Simulation summary

BeSnP$_2$ (P$\bar{4}$m2) was studied in hybrid DFT (HSE06), where its N$_v$*K* (electrons, HSE06) equals 1, its smallest principal electron effective mass (HSE06) equals 0.20 m_0, its m$_e$* (HSE06, heaviest direction) equals 0.35 m_0, its minimum vertical separation between the two lowest conduction bands near the CBM (HSE06) equals 0.66 eV, its assured electron Fermi-surface complexity factor N$_v$*K* at the HSE06 level equals 1 and its assured DOS mass m$_d$* for electrons from HSE06 equals 0.28 m_0.